## non-crystalline Ga-Zn oxide of metal composition Ga:Zn = 1:2, metal with a share of the trapped electrons at an O vacancy holding one H (charge -1; with two electrons trapped on metals)
HSE06 ΔSCF on r2SCAN geometries results
remark: not checked against measurements; a learned potential made the glass; some sites may ionize in a larger cell; some sites include a lasting rearrangement of the glass; most sites are probably less stable than at charge +1
Zn 2p XPS BE shift variability between sites where the probed atom is Zn (1 SD, n = 6): 0.42 eV